Simulation summary

| formula | symmetry | case | theory | result |
|---|---|---|---|---|
| tetragonal Nb4N3 | - | - | MS-B86bl | heat of formation -0.91 eV per atom |
| triclinic C6H4F8N2O6 | P-1 | +0.8% biaxial strain in the (100) plane | HISS | calculated direct gap E_g,dir 7.376 eV |
| ScInS3 | Cmc21 | - | rev-vdW-DF2 | heat of formation -1.33 eV per atom |
| B2AsSb | R3m | on the lattice of B2PSb | DFT-PBEsol | hole effective mass m_h* harmonically averaged over directions 0.243 m_0; G_H 110.4 GPa; modulus of elasticity (Hill average) 268.5 GPa; elastic stiffness c11 316.6 GPa; elastic stiffness c12 82.59 GPa |